Computed values

reaction Rh(Cp)* + H* → Rh* + CpH* on Rh(211) by harmonic transition-state theory on r2SCAN+rVV10//rev-vdW-DF2 (remark: the same calculation in rev-vdW-DF2 missed its lab check on barriers; only an estimate, as no saddle converged; the slab's lower magnetic state isn't used) -> log10(k<sub>f</sub>/s⁻¹) at 200 °C, per site at unit coverages 2.8, log10(k<sub>f</sub>/s⁻¹) at 300 °C, per site at unit coverages 4.5, log10(k<sub>f</sub>/s⁻¹) at 400 °C, per site at unit coverages 5.8, log10 of the reverse rate constant in s⁻¹ at 300 °C, per site at unit coverages 10.3